{"formula": "Re3TaS4Te4", "sg": "#160", "case": "point defect As_S (next to 3 Re), site fraction 1/16", "xc": "DFT-LDA", "electronic DOS in a window of about ±0.4 eV centered on the Fermi energy [states/eV per atom]": 0.448}
{"formula": "ScPdP", "sg": "P31m", "case": "Pt substituting for Pd, 1 in 9", "xc": "r²SCAN+SOC", "remark": "doubtful: the average over energy may be far from the value at the Fermi level itself, and can even change the other way", "electronic DOS in a window of about ±0.4 eV centered on the Fermi energy [states/eV per atom]": 0.212}
{"formula": "Cr5Te6Se2", "sg": "#12", "case": "point defect Co_Cr (next to 1 Cr, 1 Se and 5 Te), site fraction 1/10", "xc": "DFT-LDA", "electronic DOS in a window of about ±0.4 eV centered on the Fermi energy [states/eV per atom]": 0.513, "spin polarization near the Fermi level [%]": 51.83, "total spin magnetic moment of the cell [μ_B]": 25.75, "maximum local spin moment [μ_B]": 3.430}
{"formula": "NiFe3B4", "sg": "#44", "xc": "GGA-PBEsol", "electronic DOS in a window of about ±0.4 eV centered on the Fermi energy [states/eV per atom]": 0.586, "spin polarization near the Fermi level [%]": -48.45, "maximum local spin moment [μ_B]": 1.344}
{"formula": "Sn2CoMg6", "sg": "#189", "xc": "EV93", "electronic DOS in a window of about ±0.4 eV centered on the Fermi energy [states/eV per atom]": 0.464}
{"formula": "Nb3TiZr2N6", "sg": "#156", "case": "point defect Ti_Nb (q = 0) (site 2 of 3), 48-atom simulation cell", "xc": "optB86b-vdW", "electronic DOS in a window of about ±0.4 eV centered on the Fermi energy [states/eV per atom]": 0.384}
{"formula": "VSnS4", "sg": "P21/c", "case": "neutral S-on-V antisite, 24-atom cell", "xc": "r2SCAN meta-GGA", "electronic DOS in a window of about ±0.4 eV centered on the Fermi energy [states/eV per atom]": 0.306, "spin polarization near the Fermi level [%]": 45.04, "total spin magnetic moment of the cell [μ_B]": 3.152, "maximum local spin moment [μ_B]": 1.628}
{"formula": "Sb3Te2", "sg": "#166", "case": "point defect V_Te (q = 0), 65-atom simulation cell", "xc": "GGA-PBEsol", "electronic DOS in a window of about ±0.4 eV centered on the Fermi energy [states/eV per atom]": 0.485}
{"formula": "Ag5Se", "sg": "#189", "case": "point defect V_Ag (q = 0) (next to 10 Ag and 2 Se), 36-atom simulation cell", "xc": "DFT-LDA", "electronic DOS in a window of about ±0.4 eV centered on the Fermi energy [states/eV per atom]": 0.207}
{"formula": "ScY5Sb6", "sg": "#12", "case": "point defect Sb_i (q = 0), 36-atom simulation cell", "xc": "GGA-PBEsol", "electronic DOS in a window of about ±0.4 eV centered on the Fermi energy [states/eV per atom]": 0.240}
{"formula": "Pt5Ta3", "sg": "#65", "xc": "GGA-PBEsol", "electronic DOS in a window of about ±0.4 eV centered on the Fermi energy [states/eV per atom]": 0.660}
{"formula": "CuNi5Ge2", "sg": "#55", "xc": "GGA-PBEsol", "electronic DOS in a window of about ±0.4 eV centered on the Fermi energy [states/eV per atom]": 0.504}
{"formula": "TiTa3Co7Cu", "sg": "P3m1", "xc": "GGA-PBEsol", "electronic DOS in a window of about ±0.4 eV centered on the Fermi energy [states/eV per atom]": 1.335, "spin polarization near the Fermi level [%]": -8.74, "maximum local spin moment [μ_B]": 0.827}
{"formula": "Au2Pt", "sg": "#139", "xc": "BLYP", "electronic DOS in a window of about ±0.4 eV centered on the Fermi energy [states/eV per atom]": 0.455}
{"formula": "AlFe2Mn", "sg": "#216", "xc": "mTASK", "electronic DOS in a window of about ±0.4 eV centered on the Fermi energy [states/eV per atom]": 0.691, "spin polarization near the Fermi level [%]": 7.51, "maximum local spin moment [μ_B]": 3.695}
{"formula": "Zr5Te4", "sg": "I4/m", "case": "B substituting for Te, 1 in 12", "xc": "MS1", "electronic DOS in a window of about ±0.4 eV centered on the Fermi energy [states/eV per atom]": 0.687}
{"formula": "NiPdGe", "sg": "#129", "case": "point defect Pb_Pd, site fraction 1/8", "xc": "GGA-PBEsol", "electronic DOS in a window of about ±0.4 eV centered on the Fermi energy [states/eV per atom]": 0.405}
{"formula": "Mo4TaSi3", "sg": "#15", "case": "point defect V_Si (q = 0) (next to 8 Mo and 2 Ta), 32-atom simulation cell", "xc": "r²SCAN+SOC", "electronic DOS in a window of about ±0.4 eV centered on the Fermi energy [states/eV per atom]": 0.592}
{"formula": "H-phase AlTi2N", "xc": "r²SCAN+SOC", "electronic DOS in a window of about ±0.4 eV centered on the Fermi energy [states/eV per atom]": 0.426}
{"formula": "Sc4IrPd3", "sg": "P4/mmm", "case": "neutral Pd-on-Sc antisite (next to 8 Pd and 6 Sc), 32-atom cell", "xc": "N12", "electronic DOS in a window of about ±0.4 eV centered on the Fermi energy [states/eV per atom]": 0.663}
{"formula": "Ru4Ca4B3C", "sg": "#107", "xc": "GGA-PBEsol", "electronic DOS in a window of about ±0.4 eV centered on the Fermi energy [states/eV per atom]": 0.583, "GH [GPa]": 29.85, "modulus of elasticity (Hill average) [GPa]": 73.10, "Γ-point frequency of the computational cell's topmost phonon branch [1/cm]": 706.5, "energy of mixing ΔE_mix (reference states: CaRuB and CaRuC, both in space group P4/nmm) [meV/atom]": -4.293}
{"formula": "Ga3NiPt4La2", "sg": "#21", "case": "point defect Pb_Ga (5-fold site), site fraction 1/9", "xc": "rev-vdW-DF2", "electronic DOS in a window of about ±0.4 eV centered on the Fermi energy [states/eV per atom]": 0.620}
{"formula": "V2Ti4C3N3", "sg": "#99", "case": "point defect v_Ti (q = 0) (site 2 of 4), 48-atom simulation cell", "xc": "GGA-PBEsol", "electronic DOS in a window of about ±0.4 eV centered on the Fermi energy [states/eV per atom]": 0.404}
{"formula": "ordered TiTa0.5Nb0.5Mo6", "sg": "#139", "xc": "r2SCAN meta-GGA", "electronic DOS in a window of about ±0.4 eV centered on the Fermi energy [states/eV per atom]": 0.622, "energy of mixing ΔE_mix (reference states: TiNbMo6 and TiTaMo6, both in space group P4/mmm) [meV/atom]": -0.204}
{"formula": "AlGa5P2As4", "sg": "C2/m", "xc": "MGGAC", "electronic DOS in a window of about ±0.4 eV centered on the Fermi energy [states/eV per atom]": 0.421}
{"formula": "Zr5N2", "sg": "#2", "case": "point defect O_i (q = 0), 28-atom simulation cell", "xc": "GGA-PBEsol", "electronic DOS in a window of about ±0.4 eV centered on the Fermi energy [states/eV per atom]": 0.672}
{"formula": "WPt2", "sg": "Immm", "case": "Ca substituting for Pt, 25% Ca", "xc": "DFT-LDA", "electronic DOS in a window of about ±0.4 eV centered on the Fermi energy [states/eV per atom]": 0.723}
{"formula": "Mo9Ta2", "sg": "#2", "xc": "GGA-PBEsol", "remark": "doubtful: it relaxed to a cell whose proportions differ from the given one's by over 8%", "electronic DOS in a window of about ±0.4 eV centered on the Fermi energy [states/eV per atom]": 0.522, "GH [GPa]": 120.8, "modulus of elasticity (Hill average) [GPa]": 315.2, "Poisson's ratio from the Hill-averaged bulk and shear moduli": 0.304, "polycrystalline P-wave velocity [km/s]": 6.036, "polycrystalline shear wave velocity [km/s]": 3.201}
{"formula": "ordered Ta0.75Nb0.25Ru", "sg": "#123", "case": "point defect Ni_Ru (site 1 of 4), 12.5% Ni substitution", "xc": "GGA-PBEsol", "electronic DOS in a window of about ±0.4 eV centered on the Fermi energy [states/eV per atom]": 0.878}
{"formula": "dizirconium silicide (Zr2Si)", "sg": "#140", "xc": "DFT-LDA", "electronic DOS in a window of about ±0.4 eV centered on the Fermi energy [states/eV per atom]": 0.631}
{"formula": "AgRh2Si", "sg": "#123", "case": "point defect Ga_Si, site fraction 1/8", "xc": "SOGGA11", "electronic DOS in a window of about ±0.4 eV centered on the Fermi energy [states/eV per atom]": 0.516}
{"formula": "Rh2La5Ge", "sg": "#69", "case": "point defect Ga_Ge, site fraction 1/4", "xc": "r2SCAN meta-GGA", "electronic DOS in a window of about ±0.4 eV centered on the Fermi energy [states/eV per atom]": 0.878}